Computed values

| Crystal | System | Method | Remark | Total energy relative to the wurtzite-structure film [meV per formula unit] |
|---|---|---|---|---|
| held-flat layered hexagonal Al₀.₇₅Sc₀.₂₅N with O on the anion sublattice (6.25% of sites) and compensating vacancies on the cation sublattice (2.08% of sites) | clamped to the wurtzite phase's (0001) plane at -2% biaxial strain, one quasi-random Al35Sc12N45O3 cell | DFT-LDA | not checked against measurements | 385.6 |
| layered hexagonal (held flat) Al0.67Sc0.33N with Y on 16.7% of the cation sites | clamped to the wurtzite phase's (0001) plane at -1% biaxial strain, one quasi-random Al24Sc16Y8N48 cell | GGA-PBEsol | not checked against measurements | 177.8 |
| layered hexagonal phase of AlN containing magnesium at 8.33% and hafnium at 8.33% of the cation sites, constrained to stay flat | clamped to the wurtzite phase's (0001) plane at +2% biaxial strain, one quasi-random Al40Mg4Hf4N48 cell | GGA-PBEsol | not checked against measurements | 161.8 |
| layered hexagonal phase of AlN containing zinc at 8.33% and titanium at 8.33% of the cation sites, constrained to stay flat | clamped to the wurtzite phase's (0001) plane at +3% biaxial strain, one quasi-random Al40Zn4Ti4N48 cell | r2SCAN+rVV10 | not checked against measurements | 160.6 |